Computed values

Crystal & Symmetry & Theory & Remark & TiVO4–HfVO4 mixing energy (I-4m2 endmembers as reference) [meV/atom] \\
\hline
orthorhombic V2TiHfO8 & C222 & DFT-PBEsol & doubtful: the cell and its end members may not have kept one structure & 0.066 \\